First-principles data

At the MACE-MPA-0 (machine-learned potential) level, Ga3AlAs4 in Cm (+0.5% isotropic strain within the (001) plane) shows a lowest optical phonon at the zone centre (negative if imaginary) of 61.72 cm⁻¹. According to PET-OMat-S (machine-learned potential), Cs2SnClI5 in I4mm (under an applied pressure of 2 GPa) (remark: without LO-TO splitting) has a highest zone-center phonon frequency of 247 cm⁻¹. At the r²SCAN level, GdYBi2 in R-3m (at the lattice parameters of GdYSb2) shows a largest spin moment on one atom of 7.067 μB. According to SevenNet-l3i5+D3(BJ) (machine-learned potential), Sr6GaN5 in P63/mcm (+1% biaxial strain in the (0001) plane) has an energy relative to the unstrained cell of 1.768 meV/atom and a mean in-plane stress, positive in tension of 1.360 GPa.